DFT results

Zn2SnTe2Se2 (#3) by OFR2 => formation energy referenced to the P-42m phases of Zn2SnSe4 and Zn2SnTe4 16.32 meV per atom